First-principles data

Pb2Cd2SeTe3 (#6) was studied in r2SCAN meta-GGA, where its average distance between Pb and its 3 nearest neighbours equals 3.059 Å.